[DD-r²SCAN] BN [F-43m], C on B's site next to interstitial H, in its lowest form at each charge (remark: not checked against measurements): (0/-2) charge transition level above the VBM = 6.03 eV, dε(0/-2)/dP, referenced to the VBM = 19 meV/GPa, pressure coefficient of the (0/-2) transition level relative to the conduction band, as depth below the CBM = -15 meV/GPa
[r²SCAN-D4//ωB97X-D3(BJ)] gas-phase dissociative ionization e⁻ + guan → (CH3)2NCNCH(CH3)2⁺ + NiPr + 2 e⁻, parent molecule: the neutral radical of the N,N'-diisopropyl-2-dimethylamidoguanidinato ligand (remark: not checked against measurements): thermodynamic threshold (T = 0 K) = 8.65 eV
[ωB97M-V//PBE0-D3(BJ)] the gas-phase reaction Ge(vinyl)Cl3 → GeCl3 + vinyl (remark: not checked against measurements): bond-breaking enthalpy at 298 K = 351.7 kJ/mol, free energy change ΔG for the reaction at 298 K, 1 bar = 299 kJ/mol, free energy change ΔG for the reaction at 500 K, 1 bar = 262 kJ/mol, free energy change ΔG for the reaction at 700 K, 1 bar = 225 kJ/mol
[HSE06 (relaxed in HSE06)] H interstitial in amorphous In-Ga-O (In:Ga = 1:5), sample #1 (180 atoms), Fermi level at the CBM, relative to ½H2 (remark: a learned potential made the glass; not checked against measurements; includes a lasting rearrangement of the glass): most-stable-site formation energy (charge -1, OH plus two adjacent trapped electrons) = 0.45 eV